Simulation summary

Ag1 C2 K1 [P4_2/mmc]
functional: PBEsol
elastic constant C33: 13.91 GPa
elastic constant C44: 1.43 GPa
ν_H: 0.307

Fe1 Ga4 Ge2 Sc2 [I4/mmm]
functional: PBEsol
elastic constant C33: 185.0 GPa
elastic constant C44: 39.11 GPa
ν_H: 0.295
polycrystalline P-wave velocity: 5.073 km/s
polycrystalline transverse sound velocity: 2.737 km/s
Debye temperature from elastic constants: 355.9 K

Ga2 Mg1 Se4 [P-42m]
functional: PBEsol
elastic constant C33: 50.68 GPa
elastic constant C44: 21.99 GPa
ν_H: 0.292
polycrystalline P-wave velocity: 3.816 km/s
polycrystalline transverse sound velocity: 2.069 km/s
Debye temperature from elastic constants: 235.6 K

C6H18B3Cl6N3Ge3 [R3c]
functional: rVV10
elastic constant C33: 17.06 GPa
elastic constant C44: 4.63 GPa
ν_H: 0.299

Hf3Zr2NbN6 [P3m1]
functional: r²SCAN
elastic constant C33: 568.1 GPa
elastic constant C44: 128.5 GPa
ν_H: 0.249
polycrystalline P-wave velocity: 6.845 km/s
polycrystalline transverse sound velocity: 3.956 km/s
Debye temperature from elastic constants: 577.8 K

Au1 P1 Sr2 [R3m], at the lattice parameters of Ba2AuP
functional: r²SCAN
elastic constant C33: 28.98 GPa
elastic constant C44: 3.20 GPa
ν_H: 0.277

Al5 Ir1 Ti4 [P4/mmm]
functional: r²SCAN
elastic constant C33: 177.2 GPa
elastic constant C44: 123.2 GPa
ν_H: 0.243
polycrystalline P-wave velocity: 6.680 km/s
polycrystalline transverse sound velocity: 3.893 km/s
Debye temperature from elastic constants: 513.8 K

Al1 Hf1 Mg1 O6 Sc1 [R3], at the lattice parameters of MgAlGaHfO6
functional: r²SCAN
elastic constant C33: 319.1 GPa
elastic constant C44: 108.4 GPa
ν_H: 0.308
polycrystalline P-wave velocity: 7.960 km/s
polycrystalline transverse sound velocity: 4.194 km/s
Debye temperature from elastic constants: 646.1 K